Calculated properties

r2SCAN, from the Fermi surface gives TaRh4Al5 (P4/mmm) a mean plasma frequency of 3.81 eV.
r2SCAN, from the Fermi surface gives ZrRh2Cu (P4/mmm) a mean plasma frequency of 4.35 eV.
r2SCAN, from the Fermi surface predicts that LaCo8Si5 (I4/mcm) has a mean plasma frequency of 2.16 eV.
r2SCAN, from the Fermi surface gives LaAg (Pnma) a mean plasma frequency of 2.35 eV.
r2SCAN, from the Fermi surface gives NiAs-type IrSn (P63/mmc) a mean plasma frequency of 6.43 eV.
r2SCAN, from the Fermi surface predicts that LaNi2Al3 (P6/mmm) has a mean plasma frequency of 4.85 eV.
r2SCAN+rVV10, from the Fermi surface gives Rh2CuSb (Fm-3m) a mean plasma frequency of 5.11 eV.
r2SCAN, from the Fermi surface predicts that BaAl5 (P6/mmm) has a mean plasma frequency of 5.79 eV.
r2SCAN, from the Fermi surface gives Pr3Ni6Si2 (Im-3m) a mean plasma frequency of 1.34 eV.
r2SCAN, from the Fermi surface predicts that NbFeAl (Amm2) has a mean plasma frequency of 2.03 eV.
r2SCAN, from the Fermi surface predicts that TaNb4C4 (I4/m) has a mean plasma frequency of 4.00 eV.
r2SCAN, from the Fermi surface gives GdNi2 (Fd-3m) a mean plasma frequency of 3.10 eV.
r2SCAN, from the Fermi surface predicts that Rh5Al2Si (Pbam) has a mean plasma frequency of 2.68 eV.
r2SCAN, from the Fermi surface gives Rh7Zn (Fm-3m) a mean plasma frequency of 7.35 eV.
r2SCAN, from the Fermi surface predicts that FeCo4Al3 (Im-3m) has a mean plasma frequency of 3.15 eV.
r2SCAN, from the Fermi surface gives L12 FeNi3 (Pm-3m) a mean plasma frequency of 6.86 eV.